With HSEsol, we obtain for Ba2AgZn4Ge3 [P-4m2] an average DOS within approximately ±0.4 eV of the Fermi level of 0.278 states/eV per atom.
With PBEsol, we obtain for the CrSbS3(0 0 1) surface [Pnma] (12.5 Å slab) a magnetic moment per atom of 0.60 μB/atom.
With rev-vdW-DF2, we obtain for the RuPdGeSi(1 0 0) surface [Pmn21] (9.4 Å slab) (remark: doubtful: it includes the strain energy of another functional's geometry) a surface energy γ of 1.88 J m-2.
With r²SCAN+SOC, we obtain for AuAgSb [F-43m] a formation energy of -0.02 eV per atom.
With PBEsol, we obtain for a neutral In monovacancy (site 2 of 4) in CaSc2In9 [P4/mmm] (supercell size: 24 atoms, reference: pure elements) (remark: doubtful) a ΔEf of 1.00 eV.
Calculations on a Hg dopant on a Zn site in Cd2Zn2S3Se [Amm2] (1/8 substitution) with HSE06 yield an energy of substitution of 1.35 eV.
With r2SCAN, we obtain for YIrAl4Si2 [P4/mmm] a lattice parameter a of 4.166 Å and a c-axis lattice parameter of 8.141 Å.
Calculations on YScNb3C4 [Cm] with r2SCAN yield a mean separation ⟨d⟩ between scandium and its 4 closest neighbors of 2.323 Å and a mean separation ⟨d⟩ between yttrium and its 4 closest neighbors of 2.419 Å.